First-principles data

Calculations on hexagonal Ge₂Bi₂Te₅ in P3̄m1 (under biaxial strain of -1.6% in the (0001) plane) with r2SCAN+rVV10 yield a V/N of 30.7 A^3/atom. Calculations on Cr₂PdTe₆ in P3̄1m (at a pressure of 8 GPa) with OFR2 yield a V/N of 22.1 A^3/atom.